compound & space group & system & theory & result \\
\hline
TaVO$_{5}$ & Pnma, no. 62 & -1.2% (001) biaxial strain & r2SCAN meta-GGA & computed energy band gap 2.52 eV \\
Y$_{3}$Fe$_{2}$In$_{7}$ & R-3m, no. 166 & - & DFT (PBE) & highest spin moment of any atom 2.430 μ_B \\